{"formula": "Zn5S4Te", "sg": "R3m", "xc": "HSE06 hybrid DFT", "remark": "without LO-TO splitting", "top zone-centre optical mode [1/cm]": 338}
{"formula": "Ca6Ge2O", "sg": "Fm-3m", "xc": "r2SCAN meta-GGA", "remark": "without LO-TO splitting", "top zone-centre optical mode [1/cm]": 366}
{"formula": "Rb2AuBr", "sg": "Cmcm", "case": "on the lattice of Rb2AuCl", "xc": "PET-MAD-S 1.6 (machine-learned potential)", "remark": "without LO-TO splitting", "top zone-centre optical mode [1/cm]": 122}
{"formula": "PtSeTe", "sg": "C2/m", "case": "under +1.5% shear between [010] and [001]", "xc": "rVV10", "remark": "without LO-TO splitting", "top zone-centre optical mode [1/cm]": 193}
{"formula": "Mo2RuNi", "sg": "P4/mmm", "xc": "PET-OMat-S (machine-learned potential)", "remark": "without LO-TO splitting", "top zone-centre optical mode [1/cm]": 221}
{"formula": "Co2Nb5Ta", "sg": "I4/mmm", "xc": "PET-OMat-S (machine-learned potential)", "remark": "without LO-TO splitting", "top zone-centre optical mode [1/cm]": 222}
{"formula": "O4PtRu", "sg": "Cmmm", "case": "biaxial ε∥ = +2.4%, (001) plane", "xc": "HSE06 hybrid DFT", "remark": "doubtful: the run may have ended in a false, metastable or unconverged electronic or spin state; without LO-TO splitting", "top zone-centre optical mode [1/cm]": 723}
{"formula": "Cd2CuGaSe4", "sg": "I-4", "case": "biaxial ε∥ = -3.6%, (110) plane", "xc": "HSE06 hybrid DFT", "remark": "without LO-TO splitting", "top zone-centre optical mode [1/cm]": 257}
{"formula": "CdHgMg4S6", "sg": "P3m1", "xc": "r2SCAN meta-GGA", "remark": "without LO-TO splitting", "top zone-centre optical mode [1/cm]": 400}
{"formula": "argutite (GeO2)", "case": "under +3.6% shear between [001] and [100]", "xc": "rigid-ion Morse (force field)", "remark": "without LO-TO splitting", "top zone-centre optical mode [1/cm]": 977, "measured": "unstrained GeO2 (rutile, P42/mnm): highest zone-centre phonon 870 cm⁻¹ (B2g Raman)"}
{"formula": "W2S", "sg": "P4/nmm", "xc": "rev-vdW-DF2", "remark": "without LO-TO splitting", "top zone-centre optical mode [1/cm]": 273}
{"formula": "CsIrTe2", "sg": "P6_3/mmc", "xc": "SOGGA11", "remark": "without LO-TO splitting", "top zone-centre optical mode [1/cm]": 180}
{"formula": "Al2As3Ga2Sb", "sg": "Pmm2", "case": "biaxial ε∥ = +1.5%, (001) plane", "xc": "MACE-MPA-0+D3(BJ) (machine-learned potential)", "remark": "without LO-TO splitting", "top zone-centre optical mode [1/cm]": 342}
{"formula": "AlNi2", "sg": "I4/mmm", "xc": "PET-OMAD-S (machine-learned potential)", "remark": "without LO-TO splitting", "top zone-centre optical mode [1/cm]": 334}
{"formula": "Fe3VZr2", "sg": "R-3m", "case": "pressure: 16 GPa", "xc": "MACE-MPA-0 (machine-learned potential)", "remark": "without LO-TO splitting", "top zone-centre optical mode [1/cm]": 329}
{"formula": "Ga2GdIr2", "sg": "I4/mmm", "xc": "GGA-PBEsol", "remark": "without LO-TO splitting", "top zone-centre optical mode [1/cm]": 269}
{"formula": "Rh2ZnAl", "sg": "Fm-3m", "xc": "SOGGA11", "remark": "without LO-TO splitting", "top zone-centre optical mode [1/cm]": 272}
{"formula": "Au2Sn", "sg": "I4/mmm", "xc": "GGA-PBEsol", "remark": "without LO-TO splitting", "top zone-centre optical mode [1/cm]": 136}
{"formula": "As2CuGa3Se2", "sg": "P-4m2", "xc": "GGA-PBEsol", "remark": "without LO-TO splitting", "top zone-centre optical mode [1/cm]": 270}
{"formula": "GaIn3S2Se2", "sg": "Cm", "case": "pressure: 3 GPa", "xc": "HSE06+D3(BJ)", "remark": "without LO-TO splitting", "top zone-centre optical mode [1/cm]": 313}
{"formula": "CaCo2GaSi", "sg": "I4mm", "xc": "HISS", "remark": "without LO-TO splitting", "top zone-centre optical mode [1/cm]": 439}
{"formula": "Be4MgS2Se3", "sg": "R3m", "xc": "PET-OMAD-S+D3(BJ) (machine-learned potential)", "remark": "without LO-TO splitting", "top zone-centre optical mode [1/cm]": 626}
{"formula": "AgNiTi4", "sg": "Cmmm", "xc": "HSE06 hybrid DFT", "remark": "without LO-TO splitting", "top zone-centre optical mode [1/cm]": 329}
{"formula": "MoNi4", "sg": "R-3m", "xc": "r2SCAN meta-GGA", "remark": "without LO-TO splitting", "top zone-centre optical mode [1/cm]": 281}